DFT results

## hydroxylated anatase TiO2(001), with 4.7 terminal OH per nm², surface O atom (bonded to 2 Ti, and to Si of the adsorbate; 0.9 Å below the adsorbate-free surface's top heavy atom) beside intact adsorbed Si(nPr)(OMe)3, coverage 0.78 per nm²
r²SCAN+rVV10 results
remark: the real surface's full reconstruction is left out
shortest O-Ti bond distance: 1.95 angstrom
d_max(O–Ti): 2.02 angstrom
surface–adsorbate O–Si bond length: 1.71 angstrom